Calculated properties

Within r²SCAN+rVV10, RuO4 adsorbed on clean Cu(110) surface (lateral cell area: 1.08 nm²) is found to have a molecular adsorption energy (negative if bound) of -4.95 eV.
Within rev-vdW-DF2//r²SCAN+rVV10, tetrakis(dimethylamido)hafnium adsorbed on a full inhibitor layer of pyridine (bound by pyridine → C5H4N* + H*; 2.0 per nm²) on amorphous MoO$_{3}$, OH coverage 4.1 nm⁻² (native MoOx model) (lateral cell area: 1.46 nm²) (remark: not checked against measurements; one patch of a glass that a learned potential made) is found to have a molecular adsorption energy (negative if bound) of -0.92 eV.
Within rev-vdW-DF2//r²SCAN+rVV10, GaCl3 adsorbed on a full inhibitor layer of aniline (bound by aniline → C6H6N* + ½ H2; 4.5 per nm²) on clean TiN(100) (lateral cell area: 1.78 nm²) (remark: not checked against measurements; its electronic state is in doubt) is found to have a molecular adsorption energy (negative if bound) of -0.77 eV.
HfCl4 adsorbed on a full inhibitor layer of imidazole (bound by imidazole + OH* → C3H3N2* + H2O; 3.3 per nm²) on amorphous HfO2 with 6.7 OH per nm² (1.19 nm² cell) was studied in ωB97M-V//r²SCAN+rVV10 (remark: not checked against measurements; one patch of a glass that a learned potential made), where its molecular adsorption energy (negative if bound) equals -2.32 eV.
TaCl5 adsorbed on a full inhibitor layer of butanethiol (bound by BuSH → C4H9S* + ½ H2; 6.1 per nm²) on clean W(110) surface (lateral cell area: 1.48 nm²) was studied in optB88-vdW//r²SCAN+rVV10 (remark: not checked against measurements), where its molecular adsorption energy (negative if bound) equals -0.79 eV.
Within rev-vdW-DF2//r²SCAN+rVV10, tricarbonyl(trimethylenemethane)ruthenium adsorbed on a full inhibitor layer of octylphosphonic acid (bound by OctPO3H2 → PC8H18O3* + ½ H2; 5.7 per nm²), less one molecule per cell, on clean Ru(0001) surface (lateral cell area: 1.57 nm²) (remark: not checked against measurements; the reference layer relaxed to a lower form) is found to have a molecular adsorption energy (negative if bound) of -0.55 eV.
H2 adsorbed on β-Si3N4(0001) with 6.0 OH and 6.0 NH per nm², carrying the product of O-H* + Mo(PhEt)2 → O-Mo(PhEt)(PhEt·H)* (lateral cell area: 1.50 nm²) was studied in rev-vdW-DF2//r²SCAN+rVV10 (remark: not checked against measurements; the reference surface relaxed to a lower form; the slab has a lower form), where its molecular adsorption energy (negative if bound) equals -0.08 eV.
Within r²SCAN+rVV10, bis(acetylacetonato)dicarbonylruthenium adsorbed on clean Pt(111) surface (lateral cell area: 1.67 nm²) (remark: the adsorbed molecule has a nearly broken bond) is found to have a molecular adsorption energy (negative if bound) of -3.09 eV.
(cyclopentadienyl)tris(dimethylamido)hafnium adsorbed on Mo(110), with half a layer of O in threefold hollows (2×1) (1.12 nm² cell) was studied in r²SCAN+rVV10 (remark: not checked against measurements; crowded by its periodic images), where its molecular adsorption energy (negative if bound) equals -1.99 eV.
Within optB88-vdW//r²SCAN+rVV10, tetrakis(dimethylamido)hafnium adsorbed on a full inhibitor layer of acetic acid (bound by AcOH + OH* → C2H3O2* + H2O; 5.6 per nm²), less one molecule per cell, on Cu2O(100) with 5.6 bridging OH per nm² (a model of copper's native oxide) (1.43 nm² cell) (remark: not checked against measurements) is found to have a molecular adsorption energy (negative if bound) of -0.79 eV.
MoO2Cl2 adsorbed on a full inhibitor layer of butanethiol (bound by BuSH → C4H9S* + H*; 4.4 per nm²), less one molecule per cell, on unpassivated (010)-oriented NiSi (Pnma axes, with b the smallest lattice constant) (lateral cell area: 1.13 nm²) was studied in optB88-vdW//r²SCAN+rVV10 (remark: not checked against measurements; it binds more strongly between the inhibitors; the reference layer relaxed to a lower form; the slab has a lower form), where its molecular adsorption energy (negative if bound) equals -0.74 eV.
Tricarbonyl(trimethylenemethane)ruthenium adsorbed on a full inhibitor layer of aniline (bound by aniline + OH* → C6H6N* + H2O; 3.3 per nm²) on hexagonal-phase La$_{2}$O$_{3}$(0001) hydroxylated to 10.0 OH groups/nm² (lateral cell area: 1.20 nm²) was studied in r²SCAN+rVV10 (remark: not checked against measurements; includes a rearrangement of the surface; the slab has a lower form; the surface has many forms, and lower ones may exist), where its molecular adsorption energy (negative if bound) equals -0.70 eV.
Tetraisopropoxohafnium adsorbed on Si(100)-(2×1) with H-Si-Si-H surface dimers (one H per dimer atom) (lateral cell area: 2.36 nm²) was studied in r²SCAN+rVV10 (remark: not checked against measurements), where its molecular adsorption energy (negative if bound) equals -0.75 eV.
Within rev-vdW-DF2//r²SCAN+rVV10, diethylzinc adsorbed on a full inhibitor layer of (dimethylamino)trimethylsilane (bound by SiMe3(NMe2) + H* → SiC3H9* + C2H7N; 2.7 per nm²) on OH-terminated amorphous Al$_{2}$O$_{3}$ (7.2 OH nm⁻²) (lateral cell area: 1.11 nm²) (remark: not checked against measurements; one patch of a glass that a learned potential made; the slab has a lower form) is found to have a molecular adsorption energy (negative if bound) of -0.62 eV.
Within r²SCAN+rVV10, tricarbonyl(trimethylenemethane)ruthenium adsorbed on a full inhibitor layer of butanethiol (bound by BuSH → C4H9S* + H*; 0.7 per nm²) on SiO$_{2}$ (amorphous, dried, strained exposed Si, 1.4 free OH/nm²) (lateral cell area: 1.45 nm²) (remark: not checked against measurements; one patch of a glass that a learned potential made; the slab has a lower form) is found to have a molecular adsorption energy (negative if bound) of -0.76 eV.
Within ωB97M-V//r²SCAN+rVV10, bis(ethylcyclopentadienyl)ruthenium adsorbed on Si-OH/Ge-H-terminated Si$_{0.5}$Ge$_{0.5}$(100), every dimer having OH on its Si and H on its Ge, on alternate sides of the row (lateral cell area: 1.22 nm²) (remark: not checked against measurements; one random arrangement of the alloy) is found to have a molecular adsorption energy (negative if bound) of -1.05 eV.
Tetrakis(dimethylamido)hafnium adsorbed on a full inhibitor layer of (dimethylamino)trimethylsilane (bound by SiMe3(NMe2) + H* → SiC3H9* + C2H7N; 2.3 per nm²) on rutile SnO$_{2}$(110) with 4.7 nm⁻² terminal OH and 4.7 nm⁻² bridging OH (lateral cell area: 1.29 nm²) was studied in rev-vdW-DF2//r²SCAN+rVV10 (remark: not checked against measurements; sensitive to the slab's thickness), where its molecular adsorption energy (negative if bound) equals -0.56 eV.
Within r²SCAN+rVV10, tetrakis(dimethylamido)hafnium adsorbed on a full inhibitor layer of aniline (bound by aniline → C6H6N* + H*; 3.6 per nm²), less one molecule per cell, on adsorbate-free (111) surface of CoSi$_{2}$ whose outermost trilayer is Si-Co-Si (lateral cell area: 1.10 nm²) (remark: not checked against measurements) is found to have a molecular adsorption energy (negative if bound) of -0.96 eV.
Within optB88-vdW//r²SCAN+rVV10, bis(ethylcyclopentadienyl)ruthenium adsorbed on a full inhibitor layer of butanethiol (bound by BuSH + OH* → C4H9S* + H2O; 3.8 per nm²) on OH-terminated disordered RuO$_{2}$ layer on Ru(0001) at 3.8 OH/nm², modelling native ruthenium oxide (lateral cell area: 1.57 nm²) (remark: not checked against measurements; its electronic state is in doubt; one patch of a glass that a learned potential made) is found to have a molecular adsorption energy (negative if bound) of -0.90 eV.
(2,4-dimethylpentadienyl)(ethylcyclopentadienyl)ruthenium adsorbed on bare C54 TiSi$_{2}$(001) surface (lateral cell area: 1.57 nm²) was studied in r²SCAN+rVV10 (remark: not checked against measurements; the adsorbed molecule has a nearly broken bond; the slab has a lower form), where its molecular adsorption energy (negative if bound) equals -2.88 eV.